Computed values

compound	symmetry	system	method	remark	calculated direct gap E_g,dir [eV]
PtCaAs(110) surface	Pmc21	11.7-Å-thick slab	vdW-DF2	-	0.285
AgH3NBr(010) surface	P21/m	5.9-Å-thick slab	r2SCAN+D3(BJ)-ATM	-	3.067
LaVO4	I41/a	(001) surface, 11.9 Å film	DFT-HSE06	-	4.623
SnCdPb2Te4(110) surface	P4mm	15.8-Å-thick slab	DFT-HSE06	doubtful	1.047
Hf4SSe6Te	Cm	freestanding sheet, 2L	optB88-vdW	-	0.368
sodium bifluoride	Pnnm	-	DFT-HSE06	-	9.338
Hf2SnSe6	C2/m	sheet, 2 layers	HSE06+D3	-	1.635
Hf3Ti2S2Se8	C2/m	-	mBEEF	-	0.337